First-principles data

| crystal | case | method | remark | result |
|---|---|---|---|---|
| sublimation 1/2 Hf2(C7H17N2O)2(OEt)6(s) → HfC13H32N2O4(g) (C7H17N2O has SMILES CN(C)CC([O-])CN(C)C) | disordered molecular solid treated as ordered, P-1 symmetry, primitive cell of 2 formula units, packing assumed from the corresponding titanium compound | r2SCAN+rVV10//rev-vdW-DF2 | the same calculation in rev-vdW-DF2 missed its lab check on differences between like compounds | ΔE_sub (static, no vibrations) 190.4 kJ/mol; heat of sublimation at 298 K (approximated as static energy − 2RT) 185.5 kJ/mol |
| solid Ru(C10H18N2P)(C5Me5) (C10H18N2P has SMILES CC(C)(C)c1n[n-]c(C(C)(C)C)p1) | molecular solid, space group: C2/c, formula units per primitive cell: 4 | r2SCAN-D4//rev-vdW-DF2 | the same calculation in rev-vdW-DF2 missed its lab check on differences between like compounds | ΔE_sub (static, no vibrations) 110.4 kJ/mol; heat of sublimation at 298 K (approximated as static energy − 2RT) 105.4 kJ/mol; van der Waals (D4) contribution to the static-lattice sublimation energy 77.4 kJ/mol |
| solid Ru(1,1,1,5,5,5-hexafluoroacetylacetonate)3 | hypothetical P21/c molecular crystal with 4 formula units in the primitive cell, packing taken from the Cr analog | rev-vdW-DF2 | this method missed its lab check on differences between like compounds; this functional's sublimation energies depend on the pseudopotentials | ΔE_sub (static, no vibrations) 123.6 kJ/mol; heat of sublimation at 298 K (approximated as static energy − 2RT) 118.6 kJ/mol; cohesive energy of the crystal relative to unrelaxed molecules 129.9 kJ/mol; ΔE_relax (isolated molecule, crystal geometry → optimized geometry) -6.4 kJ/mol |
| the sublimation 1/2 Ga2(C5H12N3)2(NMe2)4(s) → GaC9H24N5(g) (C5H12N3 has SMILES CN(C)C(=[N-])N(C)C) | molecular crystal, space group P-1, 2 formula units per primitive cell, hypothetical packing copied from the Al analogue, an ordered model of a disordered crystal | r2SCAN-D4//rev-vdW-DF2 | the same calculation in rev-vdW-DF2 missed its lab check on differences between like compounds | ΔE_sub (static, no vibrations) 184.9 kJ/mol; heat of sublimation at 298 K (approximated as static energy − 2RT) 179.9 kJ/mol |
| solid Os(C14H20Si2) (C14H20Si2 has SMILES C[Si](C)(c1ccc[cH-]1)[Si](C)(C)[c-]1cccc1) | molecular solid, space group: P21/c, formula units per primitive cell: 4 | rev-vdW-DF2 | this method missed its lab check on differences between like compounds; this functional's sublimation energies depend on the pseudopotentials | ΔE_sub (static, no vibrations) 118.2 kJ/mol; heat of sublimation at 298 K (approximated as static energy − 2RT) 113.2 kJ/mol; cohesive energy of the crystal relative to unrelaxed molecules 122.3 kJ/mol; ΔE_relax (isolated molecule, crystal geometry → optimized geometry) -4.1 kJ/mol |
| solid La(C5H4SiMe3)3 (C5H4SiMe3 has SMILES C[Si](C)(C)c1cc[cH-]c1) | molecular crystal of Pbca symmetry, primitive cell containing 8 formula units | rev-vdW-DF2 | this method missed its lab check on differences between like compounds; this functional's sublimation energies depend on the pseudopotentials | ΔE_sub (static, no vibrations) 151.0 kJ/mol; heat of sublimation at 298 K (approximated as static energy − 2RT) 146.0 kJ/mol; cohesive energy of the crystal relative to unrelaxed molecules 165.6 kJ/mol; ΔE_relax (isolated molecule, crystal geometry → optimized geometry) -14.6 kJ/mol |
| solid Ga(C8H7F3NO2)3 (C8H7F3NO2 has SMILES Cc1nc(C=C([O-])C(F)(F)F)oc1C) | molecular crystal, space group Pbca, 8 formula units per primitive cell, hypothetical packing copied from the Al analogue | PBE0-D4//rev-vdW-DF2 | the same calculation in rev-vdW-DF2 missed its lab check on differences between like compounds | ΔE_sub (static, no vibrations) 138.5 kJ/mol; heat of sublimation at 298 K (approximated as static energy − 2RT) 133.5 kJ/mol; van der Waals (D4) contribution to the static-lattice sublimation energy 150.4 kJ/mol |
| reaction CdBr₂(cr) = CdBr₂(g) | layered structure, space group R-3m, 1 formula unit per primitive cell | rev-vdW-DF2 | this method missed its lab check on differences between like compounds; the volume may be wrong, to judge by measurements; this functional's sublimation energies depend on the pseudopotentials | ΔE_sub (static, no vibrations) 153.1 kJ/mol; enthalpy change on sublimation at 298 K 149.5 kJ/mol |
| the sublimation 1/2 Hf2(C6H15NSi)2(NMe2)4(s) → HfC10H27N3Si(g) (C6H15NSi has SMILES CC[Si]([N-2])(CC)CC) | molecular crystal, space group P21/c, 2 formula units per primitive cell, hypothetical packing copied from the Ti analogue | rev-vdW-DF2 | this method missed its lab check on differences between like compounds; this functional's sublimation energies depend on the pseudopotentials | ΔE_sub (static, no vibrations) 341.9 kJ/mol; enthalpy change on sublimation at 298 K 339.6 kJ/mol |
| solid Fe(C6H8P)(C5H5) (C6H8P has SMILES PCc1cc[cH-]c1) | molecular solid, space group: P21/c, formula units per primitive cell: 4 | PBE0-D4//rev-vdW-DF2 | the same calculation in rev-vdW-DF2 missed its lab check on differences between like compounds | ΔE_sub (static, no vibrations) 89.0 kJ/mol; enthalpy change on sublimation at 298 K 84.1 kJ/mol; van der Waals (D4) contribution to the static-lattice sublimation energy 92.1 kJ/mol |
| solid Hf(C9H20N3)2Cl2 (C9H20N3 has SMILES CCN=C([N-]C(C)(C)C)N(C)C) | disordered molecular solid treated as ordered, P21/c symmetry, primitive cell of 4 formula units, packing assumed from the corresponding zirconium compound | r2SCAN+rVV10//rev-vdW-DF2 | the same calculation in rev-vdW-DF2 missed its lab check on differences between like compounds | ΔE_sub (static, no vibrations) 170.5 kJ/mol; heat of sublimation at 298 K (approximated as static energy − 2RT) 165.5 kJ/mol |
| solid Y(bipy)(C6H9O2)3 (C6H9O2 has SMILES CCC(=O)C=C(C)[O-]) | molecular crystal, space group P21/c, 4 formula units per primitive cell, hypothetical packing copied from the Er analogue | r2SCAN-D4//rev-vdW-DF2 | the same calculation in rev-vdW-DF2 missed its lab check on differences between like compounds | ΔE_sub (static, no vibrations) 199.9 kJ/mol; heat of sublimation at 298 K (approximated as static energy − 2RT) 195.0 kJ/mol; van der Waals (D4) contribution to the static-lattice sublimation energy 116.0 kJ/mol |
| solid Co2(C11H28Si4)(CO)6 (C11H28Si4 has SMILES C#C[Si]([Si](C)(C)C)([Si](C)(C)C)[Si](C)(C)C) | molecular crystal, space group Pbca, 8 formula units per primitive cell | rev-vdW-DF2 | this method missed its lab check on differences between like compounds; this functional's sublimation energies depend on the pseudopotentials | ΔE_sub (static, no vibrations) 124.2 kJ/mol; heat of sublimation at 298 K (approximated as static energy − 2RT) 119.2 kJ/mol; cohesive energy of the crystal relative to unrelaxed molecules 129.9 kJ/mol; ΔE_relax (isolated molecule, crystal geometry → optimized geometry) -5.7 kJ/mol |
| solid Cr(C14H17)2 (C14H17 has SMILES Cc1cc2c(C)c(C)c(C)c(C)c2[cH-]1) | molecular solid, space group: C2/c, formula units per primitive cell: 2 | rev-vdW-DF2 | this method missed its lab check on differences between like compounds; this functional's sublimation energies depend on the pseudopotentials | ΔE_sub (static, no vibrations) 156.0 kJ/mol; heat of sublimation at 298 K (approximated as static energy − 2RT) 151.0 kJ/mol; cohesive energy of the crystal relative to unrelaxed molecules 174.6 kJ/mol; ΔE_relax (isolated molecule, crystal geometry → optimized geometry) -18.6 kJ/mol |
| the sublimation 1/2 Mn2(C7H12N3)2(C5H5)2(s) → MnC12H17N3(g) (C7H12N3 has SMILES C1CN=C2[N-]CCCN2C1) | molecular crystal, space group P-1, 1 formula unit per primitive cell | r2SCAN-D4//rev-vdW-DF2 | the same calculation in rev-vdW-DF2 missed its lab check on differences between like compounds; the crystal's bond lengths may be wrong, to judge by measurements | ΔE_sub (static, no vibrations) 160.4 kJ/mol; enthalpy change on sublimation at 298 K 154.9 kJ/mol |
| solid C6H12BNO3 (SMILES C1C[N+]23CCO[B-]2(O1)OCC3) | molecular crystal, space group Pca21, 4 formula units per primitive cell | r2SCAN-D4//rev-vdW-DF2 | the same calculation in rev-vdW-DF2 missed its lab check on differences between like compounds; the molecule's bonding changes as it leaves the crystal | ΔE_sub (static, no vibrations) 117.3 kJ/mol; enthalpy change on sublimation at 298 K 110.3 kJ/mol; van der Waals (D4) contribution to the static-lattice sublimation energy 45.9 kJ/mol |